When Ta2WGa2 in P4/mbm is calculated with DFT (r2SCAN), the average Ta Bader charge is 1.00 e, the average W Bader charge is -0.22 e and the average Ga Bader charge is -0.89 e. We ran DFT (r2SCAN) on Ca₅Ag₃ in I4/mcm, No. 140 and found that its average Ca Bader charge is 1.25 e and its average Ag Bader charge is -2.05 e. We ran r²SCAN+U on HgCr₂O₄ in Fd3̄m, No. 227 and found that its average Hg Bader charge is 1.03 e, its average Cr Bader charge is 1.86 e and its average O Bader charge is -1.19 e. We ran DFT (r2SCAN) on Ti₅NbSb₂ in P4̄m2, No. 115 and found that its average Ti Bader charge is 0.73 e, its average Nb Bader charge is -0.32 e and its average Sb Bader charge is -1.67 e.